Crystal	Functional	Remark	Result
glassy Ge18Si10As9Te51.7Se11.3 (at.%)	a learned potential	-	mass per unit volume 4.771 g/cm^3; atomic number density 29.47 atoms/nm³; mean coordination number 2.698
glassy Zr0.63Hf0.25Lu0.12O0.776N0.776	r²SCAN+rVV10	a learned potential made the glass	density (d) 7.227 g/cm^3; Young's modulus 155 GPa; average coordination number of the cations 5.88; mean bond distance 2.168 Å; formation energy per atom (E_form) -2.66 eV atom⁻¹
amorphous Ta51Si34Hf15 oxide	r²SCAN	a learned potential made the glass	static dielectric constant 12.2
amorphous Ti70Al30	r²SCAN	a learned potential made the glass	density (d) 4.103 g/cm^3; mean coordination number 12.2; mean bond distance 2.870 Å; formation energy per atom (E_form) -0.133 eV atom⁻¹
glassy Al0.95Sr0.05O0.848N0.418	r²SCAN	a learned potential made the glass	static dielectric constant 8.83
amorphous Ta59Hf18Zr18Si5 oxide	r²SCAN+rVV10	a learned potential made the glass	density (d) 7.267 g/cm^3; Young's modulus 107 GPa; average coordination number of the cations 5.87; mean bond distance 2.015 Å; formation energy per atom (E_form) -3.24 eV atom⁻¹
glassy (PbO)0.388(TiO2)0.362(Bi2O3)0.131(La2O3)0.119	r²SCAN with HSE06's shift	a learned potential made the glass	theoretical E_Tauc 3.26 eV; refractive index (633 nm) 2.337
glassy As27S73 (at.%)	r²SCAN with HSE06's shift	a learned potential made the glass	refractive index (1550 nm) 2.345
glassy (ZnO)0.675(Ga2O3)0.325	r²SCAN	a learned potential made the glass	static dielectric constant 12.4
glassy Ge40Sb23Te37 (at.%)	r²SCAN+rVV10	a learned potential made the glass	density (d) 5.676 g/cm^3; Young's modulus 32.0 GPa; mean coordination number 3.09; mean bond distance 2.707 Å; formation energy per atom (E_form) 0.0826 eV atom⁻¹
glassy Si49Te51 (at.%)	r²SCAN with HSE06's shift	a learned potential made the glass	refractive index (1550 nm) 3.160
amorphous Si66Mg19La15 oxide	r²SCAN with HSE06's shift	a learned potential made the glass	refractive index (633 nm) 1.622